Computed values

Calculations on ZrO₂ (polar orthorhombic, No. 29) doped with In and Nb on 12.5% and 12.5% of the cation sites respectively (stress-free, one quasi-random Zr24In4Nb4O64 cell, single domain, axis 1 the long one and 3 along the polarization as counted from fluorite) with DFT-LDA (remark: not checked against measurements) yield a piezoelectric charge constant d33 of -3.6 pm/V, a piezoelectric charge constant d31 of -3.6 pm/V, a piezoelectric charge constant d32 of -2.2 pm/V, a piezoelectric charge constant d15 of -3.4 pm/V, a piezoelectric charge constant d24 of 9.5 pm/V and a d33,f (clamped film, along c) of -5.50 pm/V.

Calculations on an In atom (bonded to 6 O at 2.05 to 2.28 Å) in a-InGaZnO₄ cooled at a rate of 270 × 10¹² K/s (defect-free, quenched sample 8) with HSE06 on r²SCAN geometries (remark: such values missed their lab check, which had only other elements; a learned potential made the glass) yield a quadrupole coupling constant C_Q of ¹¹⁵In of -219 MHz.

With a collision-limit estimate on ωB97M-V//PBE0-D3(BJ) with Lindemann falloff, we obtain for the gas-phase reaction Co(EtCp)2 → Co(cyclo[C(CH2)CHCHCHCH])(EtCp) + CH3 (remark: not checked against measurements; a ground state's spin is unsure) a log10(k_max / s⁻¹) at 300 °C in 100 Pa N₂, with k_max an upper bound on the rate constant of -8.6.

With HSE06 hybrid DFT, we obtain for interstitial H in a stack of amorphous SiO2 between TaN(001) electrodes with 4.0 more O per nm² (1.6 Å from the electrode's outer plane at interface 1, 8.0×10¹³ per cm²) (remark: one site in one model; not checked against measurements) a formation energy at the metal gate Fermi level, chemical potential from H₂ molecules of 0.07 eV.

Calculations on a N-on-O substitution in HZO (HfZrO₄) [P1̄] (an ordered alloy, on the 2i site with 1 Hf + 2 Zr + 1 O neighbours at a mean 2.20 Å) with r2SCAN meta-GGA yield a nearest-neighbour N–O distance, charge state +5 of 1.27 Å, an off-center displacement of N (charge state +5) of 2.18 Å, a nearest-neighbour N–O distance, charge state +4 of 1.36 Å, an off-center displacement of N (charge state +4) of 2.14 Å, a nearest-neighbour N–O distance, charge state +2 of 1.39 Å and an off-center displacement of N (charge state +2) of 0.94 Å.

Calculations on the surface reaction CH₃CH₂OH_ads → CH₃CH₂O_ads + H_ads on single-crystal Ni(111) with RPBE//rev-vdW-DF2 yield an energy barrier for the surface reaction from the adsorbed initial state of 0.97 eV and a TS energy vs. gas-phase reactant of 1.04 eV.

With r²SCAN with HSE06 band edges, we obtain for a P-on-O substitution in cuprite cuprous oxide (with the pure elements as reservoirs) (remark: not converged with the cell's size; not checked against measurements) an E_form (EF at midgap) of 2.46 eV and a ground-state defect charge for EF − EV = Eg/2 of 0.00 e.

With r²SCAN+rVV10, we obtain for the etch step *AlCl + *Cl → AlCl2(g) (the Al is an adatom, and takes Cl from the terrace) on Al(111) with 3.6 Cl per nm² on its terrace (1.10 nm² cell) (remark: not checked against measurements; another form of the site takes a further ligand with no barrier; other bonds change too) a ΔE to the adsorbed final state, prior to desorption of -0.59 eV.

Calculations on the gas-phase oxidative-addition pathway from Ru(CO)₃ + CH₄ to RuH(CH₃)(CO)₃ with PBE0-D3(BJ)//ωB97X-D3(BJ) (remark: the same calculation in ωB97M-V missed its lab check on activation energies; part of the path wasn't followed, so the barrier may be higher) yield an enthalpy change from the separated reactants to the singlet activated complex at 298 K of -7.7 kJ mol⁻¹.

Calculations on the dissociation of adsorbed SiH₄ into adsorbed SiH₃ and H on Si-precovered Ru(0001) (11.8 Si atoms per nm²) (1.02 nm² cell) with r²SCAN+rVV10//rev-vdW-DF2 (remark: the same calculation in rev-vdW-DF2 missed its lab check on clean surfaces' barriers; an adsorbed state may be short-lived; the layer has a lower arrangement that the search missed) yield an energy barrier for the surface reaction from the adsorbed initial state of 0.15 eV.

With dielectric-dependent range-separated hybrid r²SCAN, we obtain for B on Se's site in free-standing monolayer InSe (remark: the defect holds the carrier little better than the perfect sheet does; such values missed their lab check) a (+2/+1) double donor level above the valence band of 0.02 eV, a (+2/+1) double donor level below the conduction band of 3.16 eV and a defect level ε(+2/+1) with respect to the vacuum level of -6.92 eV.

Calculations on the surface reaction TiI₄* + AlH₂* ⟶ AlH₂I* + TiI₃* on the Al-terminated Al₃Ti(110) slab with optB88-vdW//rev-vdW-DF2 (remark: this method puts whole depositions too far uphill) yield a reaction energy with each species adsorbed separately of -0.26 eV.

Calculations on F interstitial in amorphous In-Ga-O (In:Ga = 1:2) (at a site where it rests at charge -1 as a fluoride ion, with F bonded to Ga at 1.99 Å, In at 2.17 Å, In at 2.26 Å, Fermi level at the conduction band minimum, against ½F2) with r2SCAN meta-GGA (remark: a learned potential made the glass; not checked against measurements; one site in one model) yield a defect formation energy, q = -1 of -3.06 eV.

Calculations on a Ga atom (with a share of the trapped electrons; neighbours O at 1.87, 1.87 and 1.96 Å; nearest metal Ga at 2.50 Å; 1.51 Å from the defect) at an O vacancy (charge 0; the missing O was bonded to 3 Ga; nearest metals Ga at 1.5 Å, Ga at 1.7 Å, Ga at 2.5 Å, In at 3.0 Å and Ga at 3.3 Å) in amorphous In-Ga-O with In:Ga = 1:1 with LAK on r²SCAN geometries (remark: such values missed their lab check; a learned potential made the glass; the sign means little, as η is near 1) yield a ⁷¹Ga C_Q of -20.7 MHz and a ηQ of 0.83.

Calculations on SiCl₃N(CH₃)₂ on Si-terminated RhSi(011) in the MnP structure, indexed with b < a < c with optB88-vdW//rev-vdW-DF2 (remark: the same calculation in rev-vdW-DF2 missed its lab check) yield a ΔE_ads (negative for stable adsorption) of -1.11 eV and a formation energy relative to CH₄(g), NH₃(g), SiH₄(g), HCl(g) and H₂(g) of -2.32 eV.

Calculations on a Pd-on-C substitution in 4H-silicon carbide (4H polytype, hexagonal (h) C site, charge +2, no free-carrier scattering, 1e20 defects/cm³, averaged over directions) with PBEsol (partly with r²SCAN force constants) + T-matrix and Boltzmann transport (remark: the same calculation in r2SCAN missed its lab check on dopants that give free carriers; the defect's scattering is probably a little low; from a small supercell, whose images affect the defect strongly) yield a phonon thermal conductivity at 300 K with defect-induced force-constant changes but no mass difference of 181 W/mK.

With r²SCAN+rVV10, we obtain for the etch step *ReF5 + *F → ReF6(g) (the Re is an adatom, and takes F from the terrace) on Re(0001) with 8.6 F per nm² on its terrace (1.05 nm² cell) (remark: not checked against measurements; the open-shell product is less sure) an energy of reaction with the products at infinite separation of 3.41 eV, a desorption energy (E_des) of the gas-phase product of 1.95 eV and a ΔE_des of the volatile product from its most stable adsorbed configuration located of 2.05 eV.

With transition-state theory on r²SCAN-D4//PBE0-D3(BJ) with Lindemann falloff, we obtain for the gas-phase reaction SiH2F2 → SiHF + HF (remark: the same calculation in ωB97M-V missed its lab check on main-group rates; the saddle lies below the separated products) a log10 of the first-order rate constant in s⁻¹ at 300 °C under 100 Pa of N₂ of -18.9.

With rev-vdW-DF2, we obtain for the reaction CH3C(CH2)N* + O* → CH3C(CH)N* + OH* on Mo(321) a C-H bond length in the transition state (breaking bond) of 1.49 Å, a TS H···O distance (bond formation) of 1.26 Å, an abs(ν_imag) at the TS, rigid slab of 1498 cm⁻¹, a net Bader charge of the adsorbate at the transition state of -2.01 e and a ZPE correction to Ea,fwd of -0.11 eV.

With optB88-vdW//rev-vdW-DF2, we obtain for the surface step Si₂H₆* + Cl* → SiH₃SiH₂* + HCl* on an Rh(111) slab carrying 4.0 preadsorbed Cl atoms per nm² (1.01 nm² cell) (remark: not checked against measurements; it may split as it lands; an adsorbed state may be short-lived; a bond is so stretched that an adsorbate may be little more than its pieces) a reaction energy with each species adsorbed separately of -1.82 eV.

Calculations on monoclinic (P21/c) Hf0.5Zr0.5O2 with Sc on 12.5% of the cation sites and compensating vacancies on 3.12% of the O sites (stress-free, one quasi-random Hf14Zr14Sc4O62 cell) with HSE06 hybrid DFT (remark: not checked against measurements) yield a calculated band-gap energy (counting any defect levels) of 5.0 eV.

Calculations on an intermediate of the gas-phase ligand exchange Cu(acac)2 + AlH(CH3)2 → CuH(acac) + Al(acac)(CH3)2 (doublet, with both the old and the new bonds; acac: acetylacetonate) with r²SCAN-D4//ωB97X-D3(BJ) (remark: not checked against measurements) yield an enthalpy relative to the separated reactants at 298 K of -130.4 kJ mol⁻¹.

Calculations on a Na-on-C substitution in silicon carbodiimide nitride (Si₂CN₄) [Aea2] with r2SCAN meta-GGA (remark: this charge state isn't settled) yield a nearest-neighbour Na–N distance, charge state +3 of 2.44 Å, an off-center displacement of Na (charge state +3) of 2.79 Å, a nearest-neighbour Na–N distance, charge state +2 of 2.52 Å, an off-center displacement of Na (charge state +2) of 2.30 Å, a nearest-neighbour Na–N distance, charge state +1 of 2.39 Å and an off-center displacement of Na (charge state +1) of 2.53 Å.

With r2SCAN meta-GGA, we obtain for an In atom (bonded to 6 O; 3.58 Å from the defect) at interstitial H (charge +1; as a hydroxyl; nearest metals In at 2.6 Å, In at 2.6 Å, In at 2.9 Å, In at 3.2 Å and Ga at 3.4 Å) in amorphous In-Ga oxide (In:Ga = 2:1) (remark: such values missed their lab check, which had only other elements; a learned potential made the glass) a quadrupole coupling constant C_Q of ¹¹⁵In of -314 MHz and a ηQ of 0.21.

Calculations on the gas-phase oxidative-addition pathway from W(CO)₅ + HCl to WHCl(CO)₅ with r²SCAN-D4//ωB97X-D3(BJ) (remark: the same calculation in ωB97M-V missed its lab check on transition metals' reaction enthalpies) yield a ΔH of reaction at 298 K of -88.2 kJ mol⁻¹.

With transition-state theory on CCSD(T)//PBE0-D3(BJ), we obtain for the gas-phase reaction GeEt4 + NH3 → GeEt3(NH2) + C2H6 (remark: not checked against measurements; the barrier from the reactants' complex may be much higher) a log10(k′/s⁻¹), with k′ the pseudo-first-order rate constant at 100 Pa co-reactant and 200 °C of -23.8, a log10(k′/s⁻¹), with k′ the pseudo-first-order rate constant at 100 Pa co-reactant and 300 °C of -19.1 and a log10(k′/s⁻¹), with k′ the pseudo-first-order rate constant at 100 Pa co-reactant and 400 °C of -15.8.

Calculations on the silylation channel of the gas-phase Si(OCH₃)₄ + SiH₄ reaction leading to CH₃OSi(OCH₃)(SiH₃)OCH₃ + CH₃OH with ωB97X-D3(BJ) yield a molar activation entropy from infinitely separated reactants along the singlet reaction path at 1 bar and 298 K of -149.9 J/(mol K) and a vibrational zero-point component of Δ‡H on the singlet PES referenced to the separated reactants of 3.5 kJ mol⁻¹.

With rev-vdW-DF2, we obtain for SiH₂Cl₂ adsorbed on the Br-precovered Si-terminated C54-TiSi₂(111) surface (8.8 Br/nm²) (1.36 nm² cell) (remark: the surface itself rearranges; the layer rearranges into a lower form than its reference; the search may have missed a lower arrangement of the layer; may include a further rebuilding of the surface; the layer is metastable) a longest Cl-Si bond length in the adsorbate of 2.06 Å and a length of the Si–H bond in the adsorbed state of 1.48 Å.

Calculations on one O atom captured by the Al monovacancy in trinickel aluminide (Ni₃Al) [Pm3̄m] (O next to 4 Ni and 1 Al) with PBEsol on rescaled r²SCAN geometries (remark: not checked against measurements; run without spin, though r2SCAN would give the crystal moments) yield a binding energy of interstitial oxygen to the vacancy excluding ZPE (positive for attraction) of 1.13 eV and an O–vacancy binding energy (relative to interstitial O, positive for attraction, with r2SCAN ZPE correction) of 1.12 eV.

Calculations on C₂H₆(ads) → C₂H₅(ads) + H(ads) on Al-terminated RuAl(100) with optB88-vdW//rev-vdW-DF2 (remark: the same calculation in rev-vdW-DF2 missed its lab check) yield an energy barrier for the surface reaction from the adsorbed initial state of 1.48 eV and a TS energy vs. gas-phase reactant of 1.23 eV.

With RPBE at r²SCAN's lattice, we obtain for the P–H complex (P(Si)–Hᵢ) in beta-silicon nitride (charge -2, C1 symmetry, local vibrational mode: the 2nd highest of 2, a bend or wag of H across its bond to N) a vibrational frequency in the harmonic approximation of 1194 cm⁻¹.

With HSE06 hybrid DFT, we obtain for a Ti-on-Ge substitution in alpha-germanium telluride (with the pure elements as reservoirs) (remark: a hybrid suits this metal reservoir poorly; not checked against measurements) an E_form (EF at midgap) of -1.33 eV, a ground-state defect charge for EF − EV = Eg/2 of 0.00 e, a defect formation energy ΔHD,q (q = +1, EF = EV) of -1.53 eV and a defect formation energy ΔHD,q (q = 0, EF = EV) of -1.33 eV.